Simulation summary

Within GGA-PBEsol, orthorhombic PbSr2S3 (Immm) is found to have a polycrystalline shear wave velocity of 2.519 km s⁻¹ and a θ_D from the mean sound velocity of 280.1 K. tetragonal NpS2 (P4/nmm) was studied in AM05, where its N(E) within ~0.2 eV of E_F equals 1.903 states/eV per atom, its spin polarisation near the Fermi level equals 83.97 % and its largest single-site spin moment (m_max) equals 3.488 μ_B. cubic neon (Ne) (Im-3m) was studied in SevenNet-0+D3(BJ) (machine-learned potential), where its volume per atom equals 20.7 Å3/atom. rhombohedral Be2Cd3Se4Te (R3m) was studied in HISS, where its volume per atom equals 24.9 Å3/atom. monoclinic WHfO5 (C2/m) (uniaxial [001] strain of +1%) was studied in GGA-PBEsol, where its volume per atom equals 14.1 Å3/atom. Within HSE, trigonal Lu2Ge2O5 (P-3m1) is found to have a reflectivity at 589 nm of 23.66 %, a refractive index at a wavelength of 589 nm of 2.787, a k at 589 nm of 0.512, a refractive index at a wavelength of 193 nm of 2.076 and a k at 193 nm of 1.945. cubic ZrTlAg3S4 (P-43m) ((001)-plane biaxial strain: +1%) was studied in rMGGAC, where its electron band mass equals 0.70 mₑ. hexagonal lead cyanamide (PbCN2) (P63/mmc) was studied in WC, where its computed min. direct gap equals 2.128 eV. monoclinic CuRhCa3 (P21/m) ((100)-plane biaxial strain: +0.8%) was studied in GGA-PBEsol (remark: doubtful), where its N(E) within ~0.2 eV of E_F equals 0.363 states/eV per atom. cubic Ag3Pt (Pm-3m) was studied in GGA-PBEsol, where its Hill-averaged Poisson ratio equals 0.371, its polycrystalline P-wave velocity equals 3.975 km s⁻¹, its polycrystalline shear wave velocity equals 1.803 km s⁻¹ and its θ_D from the mean sound velocity equals 239.7 K. Within PBE+U, BaLuCr2O6 (P1) is found to have a computed E_g sampled on the k-grid (possibly larger than the full-zone gap, set to 0 when less than 0.1 eV) of 0.64 eV. Within PET-MAD-S 1.6 (machine-learned potential), tetragonal SnGe3Pb6 (I-4m2) ((001) biaxial strain, ε_∥ = +3%, ε_⊥ = 0) is found to have an energy relative to the unstrained structure of 16.65 meV/atom and a mean in-plane stress (negative in compression) of 2.354 GPa. Within r2SCAN+D3(BJ), rhombohedral Sb3AsSe3 (R-3m) is found to have a volume per atom of 26.9 Å3/atom. hexagonal GaInLa (P63/mmc) was studied in GGA-PBEsol, where its density equals 7.220 g cm⁻³, its mean nearest-neighbor separation equals 2.923 Å, its unit-cell parameter a equals 4.703 Å, its c equals 7.768 Å and its mean In-site bond distance (CN = 3) equals 2.715 Å. Within M08-HX, triclinic C6H12Se2 (P-1) (at a pressure of 2 GPa) is found to have a computed min. direct gap of 5.213 eV. Within GGA-PBEsol, tetragonal tin dioxide (SnO2) (I4/m) (at the lattice parameters of PbO2) is found to have a reciprocal of the direction-averaged inverse hole effective mass of 5.023 mₑ. Within MACE-MPA-0 (machine-learned potential), monoclinic Au2Ni (C2/m) (at a pressure of 4 GPa) is found to have a volume per atom of 15.3 Å3/atom. orthorhombic CdSnSSe (Pmmn) was studied in PET-OMat-S (machine-learned potential) (remark: without LO-TO splitting), where its highest optical phonon frequency at Γ equals 175 1/cm. orthorhombic bismuth tantalate (BiTaO4) (Cmcm) was studied in GGA-PBEsol, where its strong-absorption onset (α = 10 μm⁻¹) equals 3.895 eV, its reflectivity at 589 nm equals 15.57 %, its refractive index at a wavelength of 589 nm equals 2.304, its k at 589 nm equals 0.000, its refractive index at a wavelength of 193 nm equals 2.433 and its k at 193 nm equals 1.320. Within SOGGA, orthorhombic NbLi3S2Se2 (Cmm2) ((100)-plane biaxial strain: +1.6%) (remark: doubtful) is found to have a reciprocal of the direction-averaged inverse hole effective mass of 1.756 mₑ. orthorhombic Cu3Ni5 (Cmmm) was studied in MACE-MPA-0 (machine-learned potential), where its formation enthalpy equals 0.04 eV atom⁻¹. TaNb3Co2Si4 (C2) was studied in N12, where its volume per atom equals 14.0 Å3/atom. Within r²SCAN, CuCo2Sn2 (Pmma) (remark: doubtful: it includes the strain energy of another functional's geometry) is found to have a formation enthalpy of 0.03 eV atom⁻¹. tetragonal Hf2GaRbO6 (P4/mmm) ((110) biaxial strain, ε_∥ = +4.5%, ε_⊥ = 0) was studied in GGA-PBEsol (remark: doubtful: two programs disagree under PBEsol), where its energy relative to the unstrained structure equals 58.78 meV/atom. trigonal Hf3Sc2N4 (P-3m1) was studied in PET-OMat-S (machine-learned potential) (remark: without LO-TO splitting), where its highest optical phonon frequency at Γ equals 548 1/cm. Ga3Al5P7As (R3m) (+1.5% biaxial strain in the (0001) plane) was studied in MACE-MPA-0 (machine-learned potential), where its energy relative to the unstrained structure equals 5.375 meV/atom and its mean in-plane stress (negative in compression) equals 2.674 GPa. Within GGA-PBEsol, monoclinic Mo5Nb2 (C2/m) is found to have a volume per atom of 15.9 Å3/atom. Within rev-vdW-DF2, monoclinic arsenic telluride (+1.5% shear, axes [001] and [010]) is found to have an electron band mass of 0.17 mₑ. Measurements on unstrained As2Te3 (C2/m) find an electron mass of 0.36 m_e (300 K). KCdCO3Cl (P-6m2) was studied in PBEsol+D3(BJ), where its volume per atom equals 15.8 Å3/atom. Within r2SCAN+D3(BJ), monoclinic C2H5O3Re (P21/c) (at a pressure of 6 GPa) (remark: doubtful) is found to have a reciprocal of the direction-averaged inverse hole effective mass of 2.328 mₑ. tetragonal Pt9MnNb2 (P4/mmm) was studied in GGA-PBEsol, where its formation enthalpy equals -0.55 eV atom⁻¹. tetragonal MoCrS4Cl (P4/nmm) was studied in rVV10, where its volume per atom equals 24.8 Å3/atom.